Simulation summary

compound; system; method; remark; shortest bond from adsorbate B to surface N [Å]
BF3 adsorbed on θ-TaN(0001), with a full layer of NH in the places of the next N; coverage 1.12 per nm², intact; rev-vdW-DF2; "an idealized termination; a bond of the surface opens"; 1.54